amorphous InGaZnO4 quenched at 270 K/ps, O atom (bonded to 1 In, 1 Ga and 1 Zn; 2.74 Å from the defect) at an O vacancy holding one H (charge +1; as H on metal; the missing O was bonded to 2 In and 2 Zn; nearest metals In at 1.9 Å, In at 2.4 Å, Zn at 2.8 Å, Zn at 2.8 Å and Zn at 3.0 Å)
functional: HSE06 on r2SCAN geometries
remark: such values missed their lab check; a learned potential made the glass
quadrupole coupling C_Q of ¹⁷O: 6.33 MHz